{"compound": "VAlO4", "space_group": "Cmcm", "method": "r2SCAN meta-GGA", "electronic permittivity": 3.87}
{"compound": "Cu3Ba2KP3", "space_group": "P-6m2", "method": "r2SCAN+rVV10", "width of the clear window above the lowest plasmon [eV]": 0.00, "width of the hyperbolic range of photon energy [eV]": 0.36, "chroma C*": 7, "lightness L*": 58, "redness a*": 7, "yellowness b*": 3}